formula & symmetry & functional & remark & energy relative to the composition-weighted average of Ge3NO4F3 and Ge3AsO4F3 in their R3 forms [meV atom⁻¹] \\
\hline
Ge6AsNO8F6 & R3 & DFT-LDA & doubtful: it includes the strain energy of another functional's geometry & -12.45 \\